Simulation summary

Formula, Case, Functional, Remark, Result
gas-phase proton-transfer reaction CuI + H2O2 → Cu(OOH) + HI, -, ωB97M-V//ωB97X-D3(BJ), this method missed its lab check on transition metals' reaction enthalpies, "enthalpy of reaction at 298 K 157.4 kJ/mol; ΔrG(100 °C, 1 bar) 154.4 kJ/mol; ΔrG(200 °C, 1 bar) 153.4 kJ/mol; ΔrG(300 °C, 1 bar) 152.3 kJ/mol; ΔrG(400 °C, 1 bar) 151.1 kJ/mol"
gas-phase proton-transfer reaction SiH3N(CH3)2 + (CH3)3CNH2 → SiH3NHC(CH3)3 + HN(CH3)2, -, CCSD(T)//ωB97X-D3(BJ), -, enthalpy of reaction at 298 K 2.5 kJ/mol
gas-phase reaction MoH2Cp2 + Si(OH)(CH3)(OSiH3)2 → MoH(OSi(CH3)(OSiH3)2)Cp2 + H2, second reactant: a molecular model of a silanol beside a methyl; surface modeled: a low-k organosilicate, ωB97M-V//ωB97X-D3(BJ), not checked against measurements, "enthalpy of reaction at 298 K -8.4 kJ/mol; ΔrG(100 °C, 1 bar) 26.8 kJ/mol; ΔrG(200 °C, 1 bar) 36.0 kJ/mol; ΔrG(300 °C, 1 bar) 45.0 kJ/mol; ΔrG(400 °C, 1 bar) 53.9 kJ/mol"
metathesis reaction BBr2CH3 + Al(CH3)3 → BBr(CH3)2 + Al(CH3)2Br in the gas phase, -, ωB97M-V//ωB97X-D3(BJ), not checked against measurements, "enthalpy of reaction at 298 K -109.3 kJ/mol; ΔrG(100 °C, 1 bar) -112.2 kJ/mol; ΔrG(200 °C, 1 bar) -113.1 kJ/mol; ΔrG(300 °C, 1 bar) -113.9 kJ/mol; ΔrG(400 °C, 1 bar) -114.8 kJ/mol"
gas-phase protolysis Hf(N(CH3)2)3Cp + HCOOH → Hf(N(CH3)2)2(HCOO)Cp + HN(CH3)2, -, PW6B95-D3(BJ)//ωB97X-D3(BJ), the same calculation in ωB97M-V missed its lab check on transition metals' reaction enthalpies, enthalpy of reaction at 298 K -105.2 kJ/mol
the gas-phase ligand exchange SnCl2 + Ga(CH3)3 → Sn(CH3)Cl + Ga(CH3)2Cl, -, PW6B95-D3(BJ)//ωB97X-D3(BJ), not checked against measurements, enthalpy of reaction at 298 K 8.3 kJ/mol
gas-phase protolysis MgCp2 + N2H4 → Mg(NH2NH)Cp + CpH, -, r2SCAN-D4//ωB97X-D3(BJ), -, enthalpy of reaction at 298 K 83.5 kJ/mol
gas-phase proton-transfer reaction GeH4 + CH3C(O)OH → GeH3OC(CH3)(O) + H2, -, PBE0-D3(BJ)//ωB97X-D3(BJ), -, enthalpy of reaction at 298 K -16.9 kJ/mol
metathesis reaction WH3Cl3 + SiH4 → WH4Cl2 + SiH3Cl in the gas phase, -, r2SCAN-D4//ωB97X-D3(BJ), not checked against measurements, enthalpy of reaction at 298 K 28.1 kJ/mol
reaction CpNi(NO)(g) + N2H4(g) → Ni(NH2NH)(NO)(g) + C5H6(g), -, r2SCAN-D4//ωB97X-D3(BJ), the same calculation in ωB97M-V missed its lab check on transition metals' reaction enthalpies; spin-contaminated, enthalpy of reaction at 298 K 148.1 kJ/mol
gas-phase oxidative addition TaHCp2 + HCl → TaH2Cp2Cl, -, ωB97M-V//ωB97X-D3(BJ), this method missed its lab check on transition metals' reaction enthalpies; strong spin-orbit coupling is left out; the path may end in a higher isomer of the product, "enthalpy of reaction at 298 K -190.1 kJ/mol; ΔrG(100 °C, 1 bar) -129.5 kJ/mol; ΔrG(200 °C, 1 bar) -113.0 kJ/mol; ΔrG(300 °C, 1 bar) -96.6 kJ/mol; ΔrG(400 °C, 1 bar) -80.2 kJ/mol"
gas-phase abstraction Ti(CH3)2Cp2 + H → Ti(CH2)(CH3)Cp2 + H2, -, ωB97M-V//ωB97X-D3(BJ), this method missed its lab check on transition metals' reaction enthalpies, "enthalpy of reaction at 298 K -26.5 kJ/mol; ΔrG(100 °C, 1 bar) -35.6 kJ/mol; ΔrG(200 °C, 1 bar) -38.2 kJ/mol; ΔrG(300 °C, 1 bar) -41.0 kJ/mol; ΔrG(400 °C, 1 bar) -43.8 kJ/mol"
the gas-phase protolysis TaH(CH3)3Cl + H2 → TaH2(CH3)3 + HCl, -, r2SCAN-D4//ωB97X-D3(BJ), the same calculation in ωB97M-V missed its lab check on transition metals' reaction enthalpies, enthalpy of reaction at 298 K 175.1 kJ/mol
metathesis reaction SiF4 + BCl3 → SiClF3 + BCl2F in the gas phase, -, PW6B95-D3(BJ)//ωB97X-D3(BJ), not checked against measurements, enthalpy of reaction at 298 K -6.6 kJ/mol
gas-phase proton-transfer reaction Hf(CH3O)2(NH2)2 + NH3 → Hf(CH3O)(NH2)3 + CH3OH, -, PBE0-D3(BJ)//ωB97X-D3(BJ), the same calculation in ωB97M-V missed its lab check on transition metals' reaction enthalpies, enthalpy of reaction at 298 K 71.7 kJ/mol
the gas-phase oxidative addition Pt(CH3)2(CO) + HI → PtH(CH3)2I(CO), -, PBE0-D3(BJ)//ωB97X-D3(BJ), "the same calculation in ωB97M-V missed its lab check on transition metals' reaction enthalpies; a species has a lower, rearranged form", enthalpy of reaction at 298 K -80.9 kJ/mol
gas-phase protolysis Pt(MeCp)(CH3)2(NH2) + NH3 → Pt(MeCp)(CH3)(NH2)2 + CH4, -, PBE0-D3(BJ)//ωB97X-D3(BJ), the same calculation in ωB97M-V missed its lab check on transition metals' reaction enthalpies, enthalpy of reaction at 298 K 29.5 kJ/mol
"YCl3 + SiH2Cl2 → Y(SiHCl2)Cl2 + HCl (silylation, gas phase)", -, r2SCAN-D4//ωB97X-D3(BJ), not checked against measurements; a species has a lower isomer; an atom bridges the metal and another atom in the product, enthalpy of reaction at 298 K 158.6 kJ/mol
gas-phase proton-transfer reaction MoH(O)2I + H2 → MoH2(O)2 + HI, -, ωB97M-V//ωB97X-D3(BJ), this method missed its lab check on transition metals' reaction enthalpies, "enthalpy of reaction at 298 K 127.9 kJ/mol; ΔrG(100 °C, 1 bar) 121.6 kJ/mol; ΔrG(200 °C, 1 bar) 120.3 kJ/mol; ΔrG(300 °C, 1 bar) 119.1 kJ/mol; ΔrG(400 °C, 1 bar) 118.1 kJ/mol"
gas-phase protolytic ligand exchange between YCl3 and (CH3)3CNH2 forming Y((CH3)3CNH)Cl2 and HCl, -, ωB97M-V//ωB97X-D3(BJ), this method missed its lab check on transition metals' reaction enthalpies, "enthalpy of reaction at 298 K 109.3 kJ/mol; ΔrG(100 °C, 1 bar) 114.7 kJ/mol; ΔrG(200 °C, 1 bar) 116.4 kJ/mol; ΔrG(300 °C, 1 bar) 118.1 kJ/mol; ΔrG(400 °C, 1 bar) 119.7 kJ/mol"
reaction Cu(acac) + HI → CuH(acac)I in the gas phase, acac: acetylacetonate, ωB97M-V//ωB97X-D3(BJ), "this method missed its lab check on transition metals' reaction enthalpies; a species has a lower, rearranged form; a species is a high-lying triplet, not what would really form", "enthalpy of reaction at 298 K 104.0 kJ/mol; ΔrG(100 °C, 1 bar) 148.0 kJ/mol; ΔrG(200 °C, 1 bar) 160.3 kJ/mol; ΔrG(300 °C, 1 bar) 172.6 kJ/mol; ΔrG(400 °C, 1 bar) 184.7 kJ/mol"
gas-phase abstraction Rh(MeCp)(chd) + Cl → Rh(cyclo[CH2CHCHCHCHCH])(MeCp) + HCl, "chd: 1,3-cyclohexadiene", PBE0-D3(BJ)//ωB97X-D3(BJ), the same calculation in ωB97M-V missed its lab check on transition metals' reaction enthalpies, enthalpy of reaction at 298 K -87.3 kJ/mol
gas-phase protolysis TaH3Cp2 + CH3C(O)OH → TaH3(CH3C(O)O)Cp + CpH, -, ωB97M-V//ωB97X-D3(BJ), this method missed its lab check on transition metals' reaction enthalpies, "enthalpy of reaction at 298 K 69.7 kJ/mol; ΔrG(100 °C, 1 bar) 58.1 kJ/mol; ΔrG(200 °C, 1 bar) 55.5 kJ/mol; ΔrG(300 °C, 1 bar) 52.9 kJ/mol; ΔrG(400 °C, 1 bar) 50.5 kJ/mol"
gas-phase ligand exchange Ru(Me-amd)2(CO)2 + SiH2I2 → Ru(Me-amd)I(CO)2 + SiH2IN(C(CH3)(NCH3))(CH3), "Me-amd: N,N'-dimethylacetamidinate", ωB97M-V//ωB97X-D3(BJ) (ωB97X-V for some structures), not checked against measurements, "enthalpy of reaction at 298 K -9.8 kJ/mol; ΔrG(100 °C, 1 bar) -17.1 kJ/mol; ΔrG(200 °C, 1 bar) -19.7 kJ/mol; ΔrG(300 °C, 1 bar) -22.5 kJ/mol; ΔrG(400 °C, 1 bar) -25.4 kJ/mol"
metathesis reaction HfH(CH3O)3 + BH3 → HfH2(CH3O)2 + BH2OCH3 in the gas phase, -, CCSD(T)//ωB97X-D3(BJ), not checked against measurements, enthalpy of reaction at 298 K 36.0 kJ/mol
gas-phase proton-transfer reaction MoOCl3 + H2O2 → MoO(OOH)Cl2 + HCl, -, PW6B95-D3(BJ)//ωB97X-D3(BJ), the same calculation in ωB97M-V missed its lab check on transition metals' reaction enthalpies, enthalpy of reaction at 298 K -12.1 kJ/mol
"Ir(CH2CHCH2)(CO)3 + NH3 → IrH(CH2CHCH2)(NH2)(CO)3 (gas phase, oxidative addition)", -, PBE0-D3(BJ)//ωB97X-D3(BJ), the same calculation in ωB97M-V missed its lab check on transition metals' reaction enthalpies, enthalpy of reaction at 298 K 90.7 kJ/mol
the gas-phase protolysis GeCl4 + CH3C(O)OH → GeCl3OC(CH3)(O) + HCl, -, CCSD(T)//ωB97X-D3(BJ), -, enthalpy of reaction at 298 K 22.2 kJ/mol
gas-phase ligand transfer BH(CH3)2 + BH3 → BH2CH3 + BH2CH3, -, PW6B95-D3(BJ)//ωB97X-D3(BJ), not checked against measurements, enthalpy of reaction at 298 K -1.9 kJ/mol
the gas-phase silylation Mo(CH2CHCH2)4 + SiH4 → Mo(CH2CHCH2)3(SiH3) + CH3CHCH2, -, PW6B95-D3(BJ)//ωB97X-D3(BJ), not checked against measurements, enthalpy of reaction at 298 K 6.3 kJ/mol
gas-phase protolysis Sc(N(CH3)2)3 + HBr → Sc(N(CH3)2)2Br + HN(CH3)2, -, r2SCAN-D4//ωB97X-D3(BJ), the same calculation in ωB97M-V missed its lab check on transition metals' reaction enthalpies, enthalpy of reaction at 298 K -133.0 kJ/mol
gas-phase proton-transfer reaction SiBr4 + CH3C(O)OH → SiBr3OC(CH3)(O) + HBr, -, ωB97M-V//ωB97X-D3(BJ), -, "enthalpy of reaction at 298 K -8.1 kJ/mol; ΔrG(100 °C, 1 bar) -3.7 kJ/mol; ΔrG(200 °C, 1 bar) -2.2 kJ/mol; ΔrG(300 °C, 1 bar) -0.8 kJ/mol; ΔrG(400 °C, 1 bar) 0.5 kJ/mol"